PET-MAD-S 1.6 (machine-learned potential) gives the (100) surface of CuBiSCl2 [Cmcm] (6.0 Å film) a surface energy of 0.42 J/m2.
PET-OMat-S (machine-learned potential) gives In3GaBi4 [I-42m] a volume of 30.5 Å³/atom.
mBJ predicts that Se replacing N (Se(N)) in willemite-II N4Si3 [I-43d] (sublattice concentration 1/16) has a net spin moment of the cell of 1 μB and a largest spin moment on one atom of 0.039 μB.
DFT-PBEsol gives the (001) surface of MgCuAl2 [Cmcm] (7.0 Å film) a surface energy of 1.57 J/m2.
r²SCAN+D3(BJ) gives a neutral O interstitial in trigonal Se [P3221] (27-atom cell) a largest shift of a host atom of 0.463 Å.
DFT-PBEsol predicts that the (1 1 0) Cu3NiRu surface [I4mm] (film thickness 7.1 Å) has a density of states within about 0.2 eV of the Fermi level of 1.086 states/eV per atom, a spin polarisation near the Fermi level of -11.85 % and a largest spin moment on one atom of 0.993 μB.
PBE+D3(BJ) gives AlGa2Li3O3S3 [P1] (remark: doubtful: it includes the strain energy of another functional's geometry) a formation energy of -1.64 eV/atom.
PBE0@PBE predicts that the (1 1 0) HgNa2O2 surface [I4/mmm] (film thickness 7.4 Å) has a calculated smallest direct gap of 4.282 eV.
When Co (P63/mmc) is measured, a = 2.51, c = 4.07 Å (hcp) and the density is 8.86 g/cm³ (hcp, 293 K). DFT-PBE gives hcp Co [P63/mmc] a lattice constant a of 2.493 Å, a lattice constant c of 4.023 Å, a density of 9.041 g/cm³, a mean distance to the nearest neighbour of 2.473 Å and a shortest distance between two atoms of 2.473 Å.
rev-vdW-DF2 predicts that a neutral Cd-on-Pb antisite (Cd(Pb)) in Br4CdPb [P2/m] (vs. pure elements, 24 atoms/cell) has a formation energy of 0.15 eV.
PET-MAD-S 1.6 (machine-learned potential) gives As2Si4V3 [C222] a volume of 13.2 Å³/atom.
PET-OMAD-S (machine-learned potential) gives a neutral Ti vacancy in TiZrN2 [P4/mmm] (32-atom cell, from the pure elements) a formation energy of 3.07 eV.
DFT-PBE gives the neutral Si vacancy (V(Si)) in ordered Si0.5Ge0.5 [Pmma] (32-atom simulation cell) a mean outward shift of the defect site's first shell of neighbours of -0.177 Å and a largest shift of a host atom of 0.293 Å.
PBE+D3(BJ) predicts that a 2D slab of AuBr [P42/ncm] (1L nanosheet) has an electron affinity of 3.46 eV.
DFT-PBE predicts that S replacing F (S(F)) in CaCuF4 [I4/mcm] (sublattice concentration 1/16) has a net spin moment of the cell of 3 μB and a largest spin moment on one atom of 0.703 μB.
r²SCAN+rVV10 gives the (0 1 0) ordered In0.75Al0.25P surface [Cm] (film thickness 10.3 Å) an ionization energy of 5.59 eV.
DFT-PBEsol gives the (1 1 0) CdPbPt surface [F-43m] (film thickness 6.9 Å) a density of states within about 0.2 eV of the Fermi level of 0.547 states/eV per atom.
MEAM (force field) gives CoNi3 [I4/mmm] a volume of 11.0 Å³/atom.
As measured, Ti (phase not stated) has a mean surface energy of 1.7 J/m² (high temperature, printed temperature unit doubtful). DFT-PBEsol gives the (11-20) ω-Ti surface (film thickness 6.8 Å) a surface energy of 2.30 J/m2.
DFT (r2SCAN) predicts that Al7Cu [C2/m] (biaxially strained by -3.6% in the (001) plane ({111} in cubic notation)) has a density of states within about 0.4 eV of the Fermi level of 0.331 states/eV per atom.
DFT-PBEsol predicts that FFeO4Te [C2/c] (remark: not the ground state) has a lattice constant a of 7.872 Å, a lattice constant c of 7.721 Å, a density of 4.456 g/cm³, a mean distance to the nearest neighbour of 1.874 Å, a β of the conventional cell of 120.3 ° and a mean distance from Te to its 4 nearest neighbours of 1.836 Å.
PET-OMat-S (machine-learned potential) gives AsSSe2Tl3 [Cm] a highest zone-centre vibration of the computed cell of 328.7 cm⁻¹ and an energy of mixing from Tl3AsSe3 and Tl3AsS3 in the R3m structure of 0.583 meV/atom.
As measured, GaAs (F-43m) has an ionisation energy of 5.4 eV (clean surface prepared in UHV, approximate). hybrid DFT (HSE06) gives the (11-20) surface of wurtzite GaAs [P63mc] (10.0 Å film) an ionization energy of 5.51 eV.
PET-OMat-S+D3(BJ) (machine-learned potential) predicts that Al2N6Sc3Y [C2] has a formation energy of -1.71 eV/atom.
DFT (r2SCAN) predicts that Ga4AlP2As3 [Cm] has a density of 4.527 g/cm³, a mean distance to the nearest neighbour of 2.392 Å, a lattice constant a of 20.51 Å, a lattice constant b of 3.949 Å, a lattice constant c of 5.578 Å and a β of the conventional cell of 105.8 °.
DFT-PBE gives the (0 0 1) MnP-type TeZr surface (film thickness 3.5 Å) a work function of 4.02 eV.
In the lab, undoped KTa0.5Nb0.5O3 (alloy) shows a band gap of 3.6 eV. PBE0@PBE gives a neutral O self-interstitial (O(i)) in ordered KTa0.5Nb0.5O3 [Fm-3m] (30-atom simulation cell) a calculated widest gap near the Fermi level of 3.822 eV, a calculated gap between filled and empty levels of 3.822 eV, a net spin moment of the cell of 2 μB and a largest spin moment on one atom of 0.851 μB.
DFT (r2SCAN) predicts that Al4Cd2OS7 [R3m] has a mean electron effective mass of 0.27 m_e.
SevenNet-0+D3(BJ) (machine-learned potential) predicts that Ti2N2FBr [Pmm2] has a formation energy of -1.89 eV/atom.
MACE-MPA-0+D3(BJ) (machine-learned potential) gives BiSbSe3 [R3m] a lowest optical phonon at the zone centre (negative if imaginary) of 48.97 cm⁻¹.
DFT-PBEsol gives a (110)-oriented film of InPbTe2 (parent-cubic {100} orientation, thickness of about 13 Å, with replacement of the outermost lead by tin) a mean distance to the nearest neighbour of 3.026 Å, a height between the outermost atoms of 9.764 Å and a distance from a replaced site to the nearest atom of the rest of the film of 2.958 Å.
DFT-PBEsol gives Ge6SiSn5 [P31m] a volume of 27.1 Å³/atom.